Calculated properties

the reaction RhO(EtCp)* → Rh(EtCp)* + O* on Rh(111) was studied in rev-vdW-DF2, where its Rh-O distance in the transition state (breaking bond) equals 2.44 Å, its magnitude of the transition state's imaginary frequency (rigid slab) equals 126 cm-1, its net Bader charge on the adsorbate in the transition state equals -0.36 e and its zero-point correction to the forward barrier equals -0.03 eV.